{"compound": "Sr2Np2N5", "space_group": "Ima2", "method": "r2SCAN", "electron mass parallel to the a-axis [mₑ]": 5.7, "me* along c [mₑ]": 6.3}
{"compound": "CaZn2Si2", "space_group": "I4/mmm", "method": "r2SCAN", "ε′(633 nm)": 15, "absorptive part ε2 of the complex permittivity for 633 nm light": 24}
{"compound": "Sm2(Se2O5)2(SeO3)", "space_group": "P21/c", "method": "r²SCAN+rVV10", "Sm 5d PDOS per atom integrated over occupied states": 1.2, "normalized first moment of the occupied Sm 5d projected density of states about the VBM [eV]": -3.32, "Se 4p PDOS per atom integrated over occupied states": 2.1, "normalized first moment of the occupied Se 4p projected density of states about the VBM [eV]": -4.74, "O 2p PDOS per atom integrated over occupied states": 4.8, "normalized first moment of the occupied O 2p projected density of states about the VBM [eV]": -2.60}
{"compound": "Ca2Ru2B2C", "space_group": "C2/m", "system": "99Ru Mössbauer spectroscopy", "method": "r2SCAN", "δIS (Ru, rel. to Ru metal) [mm/s]": 0.10, "e²qQ for Ru [mm/s]": 0.71, "electric field gradient (EFG) Vzz at ruthenium nuclei [×10²¹ V/m²]": 9.21, "ηQ(Ru)": 0.06}
{"compound": "NpB12H12", "space_group": "P1", "method": "r2SCAN", "electron density-of-states effective mass [mₑ]": 11, "effective density of states for electrons at room temperature [cm⁻³]": 9.2e+20, "CB1–CB2 separation within the CBM spin channel [eV]": 0.00, "energy offset to the CBM of the other spin channel [eV]": 0.17, "valence band DOS mass [mₑ]": 12, "NV (300 K) [cm⁻³]": 1e+21}
{"compound": "Sc4Ge3", "space_group": "I-43d", "method": "r2SCAN", "mean Bader charge on scandium atoms [e]": 1.51, "mean Bader charge on germanium atoms [e]": -2.02}
{"compound": "RbK2PbF8", "space_group": "P2/m", "method": "r2SCAN", "E_hull [meV atom⁻¹]": 44, "energy of cohesion [eV per atom]": 3.47, "mass per unit volume [g/cm³]": 3.69, "formation energy per atom including spin-orbit coupling [eV per atom]": -2.422}
{"compound": "K5CoO2Te", "space_group": "P4/mmm", "method": "r²SCAN+rVV10", "pressure derivative of the band gap [meV/GPa]": 42.4, "calculated volume deformation potential of the band gap aV [eV]": -1.10, "calculated hydrostatic deformation potential of the lowest direct gap (dE/d ln V) [eV]": -1.10, "logarithmic derivative of the magnetic moment with respect to volume": 0.14, "bulk modulus (K) [GPa]": 25.9}